Calculated properties

Compound & Symmetry & Functional & V/N [Å^3/atom] \\
\hline
KCaCl3 & R3c & r2SCAN+rVV10 & 28.9 \\